DFT results

titanium silicon carbide [P6_3/mmc, #194], vacancy-assisted chromium migration, substitutional on the Si site, paired with V_Si by optB86b-vdW on r²SCAN geometries (remark: not checked against measurements) => solute-vacancy binding energy (positive if they attract) -0.02 eV
Ru2Al3 [I4/mmm, #139], vacancy-assisted vanadium migration, substitutional on the Al site, paired with V_Al by r2SCAN (remark: not checked against measurements) => solute-vacancy binding energy (positive if they attract) 0.14 eV
ScAl [Pm-3m], Pd migration by the vacancy mechanism, on Al's site, paired with a vacancy of Al by r2SCAN (remark: not checked against measurements) => solute-vacancy binding energy (positive if they attract) 0.23 eV
IrAl [Pm-3m, #221], vacancy-assisted tin migration, substitutional on the Al site, paired with V_Al by PBEsol on r²SCAN geometries (remark: not checked against measurements) => solute-vacancy binding energy (positive if they attract) 0.43 eV
titanium disilicide [Fddd, #70], vacancy-assisted bismuth migration, on the Si sublattice, in a pair with one Si vacancy, cell setting with a < b < c by r2SCAN (remark: not checked against measurements) => solute-vacancy binding energy (positive if they attract) 0.77 eV
vanadium nitride [P-6m2, #187], vacancy-assisted platinum migration, on the V sublattice, in a pair with one V vacancy by r2SCAN (remark: not checked against measurements; a structure wasn't relaxed in its final electronic state) => solute-vacancy binding energy (positive if they attract) 1.13 eV
vanadium aluminum carbide [P6_3/mmc, #194], vacancy-assisted nickel migration, substitutional on the Al site, paired with V_Al by optB86b-vdW on r²SCAN geometries (remark: not checked against measurements) => solute-vacancy binding energy (positive if they attract) -0.11 eV
diniobium nitride [P-31m, #162], vacancy-assisted beryllium migration, substitutional on the Nb site, paired with V_Nb by RPBE on r²SCAN geometries (remark: not checked against measurements) => solute-vacancy binding energy (positive if they attract) 0.26 eV
scandium trialuminide [Pm-3m, #221], vacancy-assisted potassium migration, substitutional on the Al site, paired with V_Al by optB86b-vdW on r²SCAN geometries (remark: not checked against measurements) => solute-vacancy binding energy (positive if they attract) 0.88 eV
hafnium carbide [Fm-3m, #225], vacancy-assisted zinc migration, substitutional on the Hf site, paired with V_Hf by r2SCAN (remark: not checked against measurements) => solute-vacancy binding energy (positive if they attract) 2.41 eV
dimolybdenum carbide [Pbcn, #60], vacancy-assisted lanthanum migration, Mo-site substitution plus Mo vacancy, a < c < b cell convention by r2SCAN (remark: not checked against measurements) => solute-vacancy binding energy (positive if they attract) 3.05 eV
NbAl3 [I4/mmm], Mo migration by the vacancy mechanism, starting from Mo on Al's site and a vacancy of Al, whose lowest pair has Mo moved to Nb's site by PBEsol on r²SCAN geometries (remark: not checked against measurements; the host rearranges differently round the pair and the lone vacancy) => solute-vacancy binding energy (positive if they attract) 0.94 eV
OsAl [Pm-3m, #221], vacancy-assisted titanium migration, starting from Ti_Os + V_Os, lowest-energy pair with Ti moved to the Al site by optB86b-vdW on r²SCAN geometries (remark: not checked against measurements; the host rearranges differently round the pair and the lone vacancy) => solute-vacancy binding energy (positive if they attract) 0.54 eV
Ni2Si [Pnma], Fe migration by the vacancy mechanism, on Ni's site, paired with a vacancy of Ni, axes b < a < c by RPBE on r²SCAN geometries (remark: not checked against measurements) => solute-vacancy binding energy (positive if they attract) 0.01 eV
nickel disilicide [Fm-3m, #225], vacancy-assisted bismuth migration, substitutional on the Si site, paired with V_Si by RPBE on r²SCAN geometries (remark: not checked against measurements) => solute-vacancy binding energy (positive if they attract) 0.86 eV
platinum dialuminide [Fm-3m, #225], vacancy-assisted silver migration, substitutional on the Al site, paired with V_Al by optB86b-vdW on r²SCAN geometries (remark: not checked against measurements) => solute-vacancy binding energy (positive if they attract) 0.02 eV
zirconium carbide [Fm-3m, #225], vacancy-assisted iron migration, substitutional on the Zr site, paired with V_Zr by r2SCAN (remark: not checked against measurements) => solute-vacancy binding energy (positive if they attract) 1.87 eV
Pd2Si [P-62m], Y migration by the vacancy mechanism, on Pd's site, paired with a vacancy of Pd by optB86b-vdW on r²SCAN geometries (remark: not checked against measurements) => solute-vacancy binding energy (positive if they attract) 0.21 eV